tetragonal As1 B2 Sb1 in P-4m2, No. 115 was studied in PBE, where its bulk modulus equals 109 GPa.

NaCrO2 in C2/m (-1.5% biaxial strain in the (001) plane) was studied in PBE+U, where its largest atomic spin magnetic moment equals 2.772 Bohr magnetons.

Within PBEsol, orthorhombic Ag3 Cd1 Sn1 Zn3 in Pmm2, No. 25 ((100) plane strained biaxially by +0.8%) (remark: doubtful) is found to have a ΔE vs. the undeformed cell of 0.629 meV atom⁻¹.

A two-dimensional crystal of O1 Se3 W2 was studied in PET-OMAD-S (machine-learned potential) (remark: without LO-TO splitting), where its ω_max(Γ) equals 539 cm-1.